Computed values

| Formula | Space group | Case | Theory | Result |
|---|---|---|---|---|
| Pd$_3$IrY$_2$ | R$\bar{3}$m, No. 166 | - | DFT (r2SCAN) | lattice constant a 5.333 Å; lattice constant c 13.43 Å; density 10.38 g/cm³; mean distance to the nearest neighbour 2.828 Å |
| InSbSeTe$_2$ | R3m, No. 160 | pressurized to 6 GPa | r2SCAN+D3(BJ) | lattice constant a 4.071 Å; lattice constant c 27.77 Å; density 7.133 g/cm³; mean distance to the nearest neighbour 2.862 Å; shortest distance from Te to its first shell of neighbours 2.826 Å; longest distance from Te to its first shell of neighbours 2.907 Å |
| Al$_5$Fe$_6$Mn | Cmmm, No. 65 | (001) in-plane biaxial strain of -3% | DFT (PBEsol) | lattice constant a 3.880 Å; lattice constant b 11.64 Å; lattice constant c 5.830 Å; density 6.623 g/cm³; mean distance to the nearest neighbour 2.406 Å; shortest distance from Mn to its first shell of neighbours 2.397 Å |
| Ga$_2$Ru$_4$MnMg | P4/mmm, No. 123 | P4/mmm atomic arrangement with 67% mixed pairs | DFT (PBEsol) | lattice constant a 4.203 Å; lattice constant c 6.074 Å; density 9.639 g/cm³; mean distance to the nearest neighbour 2.575 Å |
| C$_2$N$_2$O$_6$S$_2$ | C2/c, No. 15 | pressurized to 3 GPa | r2SCAN+D3(BJ) | lattice constant a 6.478 Å; lattice constant b 7.513 Å; lattice constant c 11.13 Å; density 2.610 g/cm³; mean distance to the nearest neighbour 1.349 Å; shortest distance from N to its first shell of neighbours 1.278 Å |
| PtHfSe$_4$ | P$\bar{1}$, No. 2 | - | rev-vdW-DF2 | lattice constant a 3.743 Å; lattice constant b 7.242 Å; lattice constant c 11.24 Å; density 7.928 g/cm³; mean distance to the nearest neighbour 2.583 Å |
| ZnCuS$_2$O$_8$ | C2/m, No. 12 | (001) in-plane biaxial strain of +1.5% | hybrid DFT (HSE06) | lattice constant a 7.978 Å; lattice constant b 5.322 Å; lattice constant c 6.566 Å; density 3.827 g/cm³; mean distance to the nearest neighbour 1.550 Å; shortest distance from O to its first shell of neighbours 1.456 Å |
| Ga$_2$Ti$_6$C | P4/mmm, No. 123 | - | DFT (r2SCAN) | lattice constant a 4.132 Å; lattice constant c 7.987 Å; density 5.342 g/cm³; mean distance to the nearest neighbour 2.416 Å |